- tetragonal WK2Br6 (I4/m): r2SCAN+U+rVV10 computed direct band gap 1.51 eV, computed Eg (with SOC) 1.42 eV
- monoclinic Ga3PtCa2 (Cm): DFT (r2SCAN) cell volume per atom 20.6 Å^3/atom
- monoclinic PaFeRbO5 (C2/c): r2SCAN+U spacing between the uppermost valence band and the next one of like spin 0.07 eV
- tetragonal AuAgZr6 (I4/mmm): DFT (r2SCAN) unscreened Drude plasma energy 3.25 eV, minimum Drude plasma frequency over polarization directions 2.83 eV, lowest plasmon energy 14.17 eV, localized surface plasmon resonance quality factor −ε1/ε2 at 633 nm 0.34, solar absorptance of an opaque sample 36 %, daylight transmittance of a 10 nm film 21 %
- TlAgS (Pnma): DFT (r2SCAN) electron effective mass along b 0.20 m0, electron effective mass along [001] 0.44 m0, conduction-band effective mass along a 1.0 m0
- rhombohedral Ni9Y2La (R-3m): DFT (r2SCAN) normalized volume derivative of the magnetic moment, (V/M)(dM/dV) 3.34, modulus of hydrostatic compression 136 GPa
- monoclinic Bi5Sn2Ba4 (P2/m), Mössbauer hyperfine parameters of 119Sn: r2SCAN+rVV10 Sn isomer shift relative to CaSnO3 or SnO2 2.22 mm/s, Sn quadrupole splitting 1.40 mm/s, tin electric field gradient (Vzz) -16.4 ×10²¹ V/m², ηQ(Sn) 0.42
- hexagonal PtScAs (P-62m): DFT (r2SCAN) ε2^inter(3 eV) 15, ε2^inter(5 eV) 8.9
- rhombohedral Pt3La (R-3m): DFT (r2SCAN) (remark: metallic, and in good metals electrons carry most of the heat) ratio of bulk to shear moduli (K/G) 3.02, longitudinal speed of sound 3.98 km s⁻¹, speed of sound (transverse waves) 1.91 km s⁻¹, Debye-averaged speed of sound 2.14 km s⁻¹, θD 238 K, glass limit of κ_lat 0.60 W/m·K
- rhombohedral SnPtSi (R-3m): DFT (r2SCAN) cell volume per atom 19.8 Å^3/atom
- tetragonal InRh4La2Ge3 (P-4m2): DFT (r2SCAN) ΔHf -0.88 eV atom⁻¹
- hexagonal AlTa2HfC2 (P63/mmc): DFT (r2SCAN) shortest Ta–C distance 2.17 Å, shortest Hf–C distance 2.30 Å, shortest Ta–Al distance 2.85 Å
- tetragonal Bi2LaO4Br (P4/mmm): r2SCAN shifted to the HSE06 gap long-wavelength refractive index 2.28, electronic part of the relative permittivity (εel) 5.20, index of refraction n for 589 nm light 2.38, long-wavelength refractive-index anisotropy 0.142, birefringence at a wavelength of 589 nm 0.163, energy at which direct absorption first reaches 1 per micrometre 3.12 eV
- cubic V4AgTe8 (F-43m): r2SCAN+rVV10 V-site μ_spin magnitude (incl. SOC) 1.82 μ_B, Te-site μ_spin magnitude (incl. SOC) 0.12 μ_B, net spin magnetisation including spin-orbit coupling 6.97 μB per formula unit
- triclinic C32H34N2O2S2 (P-1): r2SCAN+rVV10 n(C 2p) per atom summed over filled states 2.8, C 2p-band center vs. VBM (occupied states) -5.86 eV, n(H 1s) per atom summed over filled states 0.7, H 1s-band center vs. VBM (occupied states) -6.14 eV, n(O 2p) per atom summed over filled states 4.6, O 2p-band center vs. VBM (occupied states) -4.53 eV
- orthorhombic Cu4HfSc2Si4 (Immm): DFT (r2SCAN) real part of the dielectric constant at a wavelength of 633 nm 11, imaginary permittivity ε″ at 633 nm 18
- monazite-type CaSO4 (P21/c): DFT (r2SCAN) electron effective mass along b 0.51 m0, electron effective mass at 12° from the a axis 0.52 m0, effective electron mass at 12° to the ab-plane normal 0.55 m0
- triclinic Co5Li7O12 (P-1): r2SCAN+U spacing between the uppermost valence band and the next one of like spin 0.12 eV
- monoclinic FeYF5 (C2/c): r2SCAN+U density of states effective mass for electrons 25 m0, 300 K effective density of conduction-band states NC 3.1e+21 cm⁻³, ΔE to next CB (same spin) 0.11 eV, mh* (DOS) 30 m0, effective valence band density of states (300 K) 4.1e+21 cm⁻³, spacing between the uppermost valence band and the next one of like spin 1.81 eV
- monoclinic MoCr2Na3O6 (C2/m): r2SCAN+U electron effective mass at 4° from the a axis 2.1 m0, electron effective mass along b 2.5 m0, effective electron mass at 4° to the ab-plane normal 2.6 m0
- monoclinic AmSrLiTeO6 (Pc): DFT (r2SCAN) Am-site μ_spin magnitude (incl. SOC) 5.30 μ_B, net spin magnetisation including spin-orbit coupling 5.84 μB per formula unit
- tetragonal Bi2CrZr4 (I4/mcm): DFT (r2SCAN) cell volume per atom 24.3 Å^3/atom
- orthorhombic PdRh2Mg5 (Pbam): DFT (r2SCAN) wavelength of the reflectance dip 650 nm, reflectance at the local minimum of the reflection spectrum 51 %
- orthorhombic Rh2La2Sb (Immm): DFT (r2SCAN) electronic density of states N(EF) with SO coupling 0.45 per eV per atom